Simulation summary

1. the gas-phase dissociative ionization e⁻ + BeCl → Be⁺ + Cl + 2 e⁻: B2GP-PLYP-D3(BJ)//ωB97X-D3(BJ) (remark: not checked against measurements) thermochemical threshold energy at 0 K 12.96 eV
2. reaction ZrO(OH)(g) + e⁻ → ZrO(g) + OH⁻(g): PBE0-D3(BJ)//ωB97X-D3(BJ) (remark: not checked against measurements; a ground state's spin is unsure) thermochemical threshold energy at 0 K 3.55 eV
3. gas-phase dissociative electron attachment e⁻ + SnMeBr → SnBr⁻ + CH3: B2GP-PLYP-D3(BJ)//ωB97X-D3(BJ) (remark: not checked against measurements) thermochemical threshold energy at 0 K 0.94 eV
4. polar dissociation of an isolated Ru(CO)3(PF3) molecule to Ru(CO)2(PF3)⁻ and CO⁺ by electron impact: PBE0-D3(BJ)//ωB97X-D3(BJ) (remark: not checked against measurements) thermochemical threshold energy at 0 K 13.81 eV
5. gas-phase dissociative ionization e⁻ + Zr(MeCp)2Me → Zr(MeCp)Me + MeCp⁺ + 2 e⁻: ωB97M-V//ωB97X-D3(BJ) (remark: not checked against measurements; a ground state's spin is unsure) thermochemical threshold energy at 0 K 12.76 eV
6. SOI2 + O⁺ + 2e⁻ channel in the electron ionization of gas-phase SO2I2: ωB97M-V//ωB97X-D3(BJ) (remark: not checked against measurements) thermochemical threshold energy at 0 K 17.78 eV
7. gas-phase dissociative ionization e⁻ + Me2C=CH2 → CH3C(CH2)2 + H⁺ + 2 e⁻, parent molecule: isobutene: B2GP-PLYP-D3(BJ)//ωB97X-D3(BJ) (remark: this method's mean absolute error is over its lab check's limit) thermochemical threshold energy at 0 K 17.29 eV
8. gas-phase ion-pair formation e⁻ + Rh(acac)(C2H4) → Rh(acac)⁻ + C2H4⁺ + e⁻, acac: acetylacetonato: ωB97M-V//ωB97X-D3(BJ) (remark: not checked against measurements; a ground state's spin is unsure; spin-contaminated) thermochemical threshold energy at 0 K 11.44 eV